ωB97M-V/SMD//B3LYP-D4 gives the third transition state in the aqueous cleavage of the Al-P bond of Al(OH)2(H2O)-PH2 (a cluster model of AlP) by HCl (3 further explicit waters, etchant at 1 mol/L, its parts already together, a path on which the metal first binds the new group; at this point: Al-P breaks) an Al(central)–P(leaving) Wiberg index of 0.26, an IAO-derived charge of the aluminum center of 1.32 e and an IAO charge q(P) of the leaving atom of 0.15 e.
ωB97M-V/SMD//B3LYP-D4 gives the second saddle point along the reaction path for Al–P bond rupture by HBr in water-solvated AlCl₂(H₂O)-PH₂ (cluster model for AlP) (3 further explicit waters, etchant at 1 mol/L, its parts already together, a path on which the metal first binds the new group; at this point: Al-Br forms) an Al(central)–P(leaving) Wiberg index of 0.54, an IAO-derived charge of the aluminum center of 1.02 e, an IAO charge q(P) of the leaving atom of 0.26 e and a bond order (Wiberg) of the nascent Al–Br bond of 0.20.